DFT-LDA run on polar orthorhombic (Pca21) HfO₂ with N on 1.56% of the anion sites and H on 1.56% of the anion sites, stress-free, Hf32O62NH cell finished: tr(ε^S)/3 (static, relative) = 21.1, static relative permittivity ε_r along the long axis a at constant strain = 19.1, clamped static relative permittivity along b = 22.8, clamped static relative permittivity along the polar axis c = 21.3
DFT-LDA run on tetragonal polymorph of ZrO₂ (P42/nmc) with 3.12% of its cation sites taken by Ba and 3.12% by Mo, stress-free, one quasi-random Zr30BaMoO64 cell (remark: the same calculation in r2SCAN+rVV10 missed its lab check) finished: tr(ε^S)/3 (static, relative) = 38.7, smallest principal value of ε_r^S (static) = 23.5, second-largest principal static permittivity at constant strain = 40.8, maximum principal static dielectric constant, strain-clamped = 51.7